Computed values

formula, case, method, remark, transition level above valence band of In0.5Ga0.5As (-1/-2) [eV]
"an As dangling bond (backed by one As, one Ga and one In) with added F near the interface of Al2O3 on As-terminated In0.5Ga0.5As(001)", "1.3 Å into the In0.5Ga0.5As from interface 2, the lower As-terminated (001) face of In0.5Ga0.5As against Al2O3", DFT-r2SCAN, one site in one model; a lower structure may be missing; the passivant doesn't stay bonded at the defect; the defect moves or rebonds away from this site; the same calculation in HSE06 missed its lab check, 0.05